DFT results

Calculations on Pb2F2ClBr [P4mm] (-3% [100] uniaxial strain) with PET-MAD-S 1.6 (machine-learned potential) yield a volume of 21.5 Å³/atom.